Computed values

Compound & System & Functional & Remark & net Mo loading per cycle at T = 100 °C [atoms/nm²] & net Mo loading per cycle at T = 200 °C [atoms/nm²] & net Mo loading per cycle at T = 300 °C [atoms/nm²] & net Mo loading per cycle at T = 400 °C [atoms/nm²] \\
\hline
thermal ALD of Mo on Mo(110) from MoCl5, then SiH4 & doses: 10 Pa for 2 s then 100 Pa for 10 s, with 5 s purges & a mean-field microkinetic model on rev-vdW-DF2 (worse than guessing on published processes) & this model missed its lab check; some by-products' volatility is assumed; by-products leave only because the model's crowding weakens their binding; self-limited growth & 0.23 & 0.41 & 0.44 & 0.55 \\